First-principles data

La2MnCuSi4 (space group Amm2, no. 38) was studied in MACE-MPA-0 (machine-learned potential), where its B_0 equals 82 GPa.

Within SevenNet-l3i5 (machine-learned potential), CaFe2B2 (space group I4/mmm) is found to have a B_0 of 78 GPa.

Within DFT-PBEsol, CdHgSe2 (space group P4/mmm, no. 123) (lattice fixed to that of CdHgS2) is found to have a B_0 of 126 GPa.

Within MACE-MPA-0 (machine-learned potential), MgScIr4 (space group F-43m, no. 216) (lattice fixed to that of MgYIr4) is found to have a B_0 of 148 GPa.

Within MACE-MPA-0 (machine-learned potential), Hf2Nb2Ge3 (space group R-3m, no. 166) is found to have a B_0 of 115 GPa.

Within DFT (LDA), LiNi2 (space group Fd-3m, no. 227) is found to have a B_0 of 146 GPa.

Y2Mn2Ga2B (space group C2/m) was studied in PET-OMat-S (machine-learned potential), where its B_0 equals 85 GPa.

NbZrSe2Te2 (space group C2/m, no. 12) was studied in r2SCAN+D3(BJ), where its B_0 equals 33 GPa.

Within PET-OMAD-S (machine-learned potential), LiInGa4Se8 (space group P-42m, no. 111) is found to have a B_0 of 33 GPa.

face-centered cubic rhodium was studied in DFT (LDA), where its B_0 equals 332 GPa. Measurements on Rh (Fm-3m) find a bulk modulus of 276 GPa (fcc).

Within DFT-PBEsol, Mg2ZrPbO6 (space group R3) is found to have a B_0 of 143 GPa.

Ba3Al2In4 (space group C2/m, no. 12) was studied in DFT-r2SCAN, where its B_0 equals 35 GPa.

CsCuSe (space group Cmcm, no. 63) was studied in PET-MAD-S 1.6+D3(BJ) (machine-learned potential), where its B_0 equals 16 GPa.

C6H28N6S6Si2 (space group P-1, no. 2) was studied in MACE-MPA-0 (machine-learned potential), where its B_0 equals 17 GPa.

Sr2NiSeO6 (space group I4/m, no. 87) was studied in SevenNet-0+D3(BJ) (machine-learned potential) (remark: not the ground state), where its B_0 equals 140 GPa.

Within DFT-HSE06, TiNbGa2As2 (space group P4mm) is found to have a B_0 of 126 GPa.

Within DFT-PBEsol, MgCu2SiS2Se2 (space group C2, no. 5) is found to have a B_0 of 76 GPa.

Within optPBE-vdW, Ir5Cu (space group P4/mmm) is found to have a B_0 of 280 GPa.

Within DFT-PBEsol, V6PtAl (space group Pm-3) is found to have a B_0 of 209 GPa.

CsAgBr2 (space group P4/nmm, no. 129) was studied in PET-OMAD-S (machine-learned potential), where its B_0 equals 19 GPa.

MoCo2PtSi5 (space group Cm, no. 8) was studied in MACE-MPA-0 (machine-learned potential), where its B_0 equals 175 GPa.

Within DFT-PBEsol, SrPbTe2 (space group P4/mmm, no. 123) is found to have a B_0 of 40 GPa.

Mg2ZrAu2Ga2 (space group R-3m, no. 166) was studied in PET-MAD-S 1.6 (machine-learned potential), where its B_0 equals 97 GPa.

Within GFN1-xTB (tight binding), MgCu2I4 (space group I-42m, no. 121) is found to have a B_0 of 20 GPa.